First-principles data

6-layer stack of BN in Ab Bc Ab Ca Ab Bc stacking, sites lettered from the bottom, anions in capitals by rev-vdW-DF2 with spin-orbit coupling (remark: not checked against measurements) → layer 5 character of the conduction-band minimum (bottom layer = 1) 12 %, layer 6 character of the conduction-band minimum (bottom layer = 1) 9 %
a 6-layer stack of WS2 in AbA BcB CaC AbA BcB AbA stacking, sites lettered from the bottom, anions in capitals by rev-vdW-DF2 with spin-orbit coupling (remark: not checked against measurements) → layer 5 character of the conduction-band minimum (bottom layer = 1) 2 %, layer 6 character of the conduction-band minimum (bottom layer = 1) 0.00 %